| compound | system | theory | remark | result |
|---|---|---|---|---|
| Si/Ti-terminated C54-TiSi₂(131) slab with O in a subsurface interstitial position | axes a < b < c, the most weakly bound atom of an adsorbed layer of 9.5 O atoms/nm² (7 per cell), with the others left on the surface, most stable site 2.15 to 4.3 Å deep | rev-vdW-DF2 | - | lowest of the three O normal-mode frequencies in a rigid host 408 1/cm; middle of the three vibrational frequencies of O (host atoms fixed) 485 1/cm; O vibrational frequency (highest of three modes, frozen lattice) 512 1/cm |
| oxygen interstitial in the subsurface region of Ru(101̄1) | 7 O* per cell, areal density 10.6 nm⁻², weakest-binding one moved to its minimum-energy site 2.15–4.3 Å under the surface, other O* staying adsorbed | rev-vdW-DF2 | - | lowest of the three O normal-mode frequencies in a rigid host 586 1/cm; middle of the three vibrational frequencies of O (host atoms fixed) 611 1/cm; O vibrational frequency (highest of three modes, frozen lattice) 732 1/cm |
| the transition state for diffusion of O into the Pt(111) surface | the most weakly bound atom of an adsorbed layer of 14.8 O atoms/nm² (7 per cell), with the others left on the surface, between its most stable site on the surface and that up to 2.15 Å deep | rev-vdW-DF2 | the saddle leads to a state with a displaced host atom | frequency ν of the softer of the two O vibrations perpendicular to the diffusion path, host held fixed 430 1/cm; upper transverse-mode frequency of oxygen in the rigid-lattice approximation 574 1/cm |